First-principles data

rMS-RPBEl predicts that a mercury-on-cadmium substitution (HgCd) in K₂NaCdF₆ [#87] (1 in 4) has a density of states within about 0.4 eV of the Fermi level of 0.529 states/eV per atom.

OFR2 gives a neutral V vacancy in TaVN [P3m1] (27-atom cell) a density of states within about 0.4 eV of the Fermi level of 0.516 states/eV per atom.

r2SCAN meta-GGA gives a silicon-on-tin substitution (SiSn) (site 3 of 3) in Ru₅Sn₇ [#107] (1 in 21) a density of states within about 0.4 eV of the Fermi level of 0.656 states/eV per atom.

DFT (PBEsol) gives a cadmium-on-gold substitution (CdAu) (next to 4 Al, 1 Au and 5 Mn) in Mn₂Au₃Al [#99] (1 in 12) a density of states within about 0.4 eV of the Fermi level of 0.579 states/eV per atom, a spin polarisation near the Fermi level of -45.04 %, a net spin moment of the cell of 31.3 μB and a largest spin moment on one atom of 3.920 μB.